Calculated properties

HSE06 on r2SCAN geometries predicts that a Ga atom (bonded to 4 O; 3.90 Å from the defect) at interstitial H (charge +1; as a hydroxyl; nearest metals Ga at 2.4 Å, Ga at 2.5 Å, In at 2.7 Å, Ga at 2.9 Å and Ga at 3.0 Å) in a-In–Ga–Zn–O with cation ratio In:Ga:Zn = 2:3:1 (remark: such values missed their lab check; a learned potential made the glass) has a NQCC C_Q for Ga-71 of 17.7 MHz.
HSE06 on r2SCAN geometries predicts that a Ga atom (neighbours O at 1.82, 1.82, 1.89 and 1.89 Å; nearest metal In at 3.14 Å; 2.32 Å from the defect) at interstitial H (charge +1; as a hydroxyl; nearest metals Ga at 2.3 Å, In at 2.4 Å, Ga at 2.6 Å, In at 3.0 Å and In at 3.4 Å) in a-InGaO (In:Ga = 2:1) (remark: such values missed their lab check; a learned potential made the glass) has a NQCC C_Q for Ga-71 of -21.3 MHz and a quadrupolar asymmetry of 0.20.
LAK on r2SCAN geometries gives a Ga atom (bonded to 4 O; to 5 O without the defect; 3.65 Å from the defect) at interstitial H (charge -1; as H on metal; nearest metals Ga at 1.6 Å, Ga at 2.7 Å, Zn at 3.0 Å, Zn at 3.0 Å and Ga at 3.1 Å) in a-GaZnO (Ga:Zn = 2:1) (remark: such values missed their lab check; a learned potential made the glass; usually not the lowest form at this charge) a NQCC C_Q for Ga-71 of -9.0 MHz.
LAK on r2SCAN geometries predicts that a Ga atom (bonded to 4 O; 2.37 Å from the defect) at interstitial H (charge -1; as a hydroxyl; nearest metals Ga at 2.4 Å, Zn at 2.4 Å, Zn at 2.5 Å, Zn at 2.6 Å and Zn at 2.7 Å) in a-GaZnO (Ga:Zn = 1:2) (remark: such values missed their lab check; a learned potential made the glass; metals trap two of the electrons, and in HSE06 such forms are almost never as stable as charge +1) has a NQCC C_Q for Ga-71 of 18.5 MHz.
LAK on r2SCAN geometries predicts that a Ga atom (bonded to 4 O; to 5 O without the defect; 2.57 Å from the defect) at interstitial H (charge -1; as H on metal; nearest metals Ga at 1.6 Å, Ga at 2.6 Å, Ga at 2.7 Å, Ga at 2.8 Å and Zn at 2.9 Å) in a-GaZnO (Ga:Zn = 5:1) (remark: such values missed their lab check; a learned potential made the glass; usually not the lowest form at this charge) has a NQCC C_Q for Ga-71 of 16.3 MHz.
LAK on r2SCAN geometries gives a Ga atom (bonded to 4 O; 3.93 Å from the defect) at an O vacancy (charge 0; the missing O was bonded to 3 Ga; nearest metals Ga at 1.4 Å, Ga at 1.6 Å, Ga at 2.3 Å, Ga at 3.1 Å and Ga at 3.6 Å) in amorphous Ga2O3 (remark: such values missed their lab check; a learned potential made the glass; the sign means little, as η is near 1) a NQCC C_Q for Ga-71 of -25.3 MHz.
LAK on r2SCAN geometries predicts that a Ga atom (with a share of the trapped electrons; neighbours O at 1.85, 1.89 and 1.95 Å; nearest metal In at 2.53 Å; 4.82 Å from the defect) at interstitial H (charge -1; as a hydroxyl; nearest metals Ga at 2.2 Å, Ga at 2.4 Å, In at 2.7 Å, In at 3.0 Å and Ga at 3.2 Å) in a-InGaO (In:Ga = 1:5) (remark: such values missed their lab check; a learned potential made the glass; metals trap two of the electrons, and in HSE06 such forms are almost never as stable as charge +1; includes a lasting rearrangement of the glass; the sign means little, as η is near 1) has a NQCC C_Q for Ga-71 of 19.8 MHz and a quadrupolar asymmetry of 0.96.
DFT-r2SCAN gives a Ga atom (bonded to 4 O; to 5 O without the defect; 2.42 Å from the defect) at an O vacancy (charge +2; the missing O was bonded to 1 In, 2 Ga and 1 Zn; nearest metals In at 2.3 Å, Ga at 2.3 Å, Ga at 2.4 Å, Zn at 2.9 Å and Ga at 3.0 Å) in a-In–Ga–Zn–O with cation ratio In:Ga:Zn = 3:2:1 (remark: such values missed their lab check; a learned potential made the glass) a NQCC C_Q for Ga-71 of 32.9 MHz and a quadrupolar asymmetry of 0.24.